[TM] TlFeBr3 (Pnma), (010) surface, 7.6 Å film: magnetization M = 0.80 μB per atom
[rVV10] rhombohedral CaPS3 (R-3), isolated sheet, 3 layers: ionisation energy = 6.89 eV
[HSE06] tetragonal Sr2RuCoSi2 (P-4m2): electronic DOS in a window of about ±0.4 eV centered on the Fermi energy = 0.434 states/eV per atom
[HSE06] tetragonal PtAgCu2(110) surface (P4/mmm), 7.9 Å film (remark: doubtful): electronic DOS in a window of about ±0.2 eV centered on the Fermi energy = 0.310 states/eV per atom